## native oxide of molybdenum, modeled as amorphous MoO3 with 4.1 OH per nm², inhibitor layer of bis(dimethylamino)dimethylsilane (bound by SiMe2(NMe2)2 + H* → SiC4H12N* + C2H7N), 1.46 nm² cell, 0.7 molecules per nm²
r²SCAN+rVV10 results
remark: one patch of a glass that a learned potential made; this layer may not form
mean Si-O bond length to the surface: 1.72 Å
average total Bader charge of the largest chemisorbed fragment of a molecule: 0.97 e
difference in cell dipole moment, inhibited minus uninhibited surface (positive if its positive end points outward): 0.51 e Å

## Si0.5Ge0.5(100) with Si-OH and Ge-H on every dimer, zigzagging between the two sides of the row, inhibitor layer of (dimethylamino)trimethylsilane (bound by SiMe3(NMe2) + H* → SiC3H9* + C2H7N), 1.22 nm² cell, 0.8 molecules per nm²
r²SCAN+rVV10 results
mean Si-O bond length to the surface: 1.64 Å
average total Bader charge of the largest chemisorbed fragment of a molecule: 0.85 e
difference in cell dipole moment, inhibited minus uninhibited surface (positive if its positive end points outward): 0.03 e Å